DFT results

ωB97X-D3(BJ) gives gaseous AsCl2(NHMe)⁻ (doublet, anion of: dichloro(methylamino)arsine) a shortest center-to-ligand As-Cl distance of 2.421 angstrom, a longest As(center)–Cl(ligand) distance of 2.571 angstrom, an As–N distance of 1.840 angstrom, a Cl-As-Cl bond angle of 176 degrees, a smallest ∠(Cl–As–N) of 85 degrees and a θ_max(Cl–As–N) of 91 degrees.
ωB97X-D3(BJ) predicts that gaseous AsCl2(NHMe) (name: dichloro(methylamino)arsine) has a shortest center-to-ligand As-Cl distance of 2.171 angstrom, a longest As(center)–Cl(ligand) distance of 2.198 angstrom, an As–N distance of 1.798 angstrom, a Cl-As-Cl bond angle of 96 degrees, a smallest ∠(Cl–As–N) of 98 degrees and a θ_max(Cl–As–N) of 102 degrees.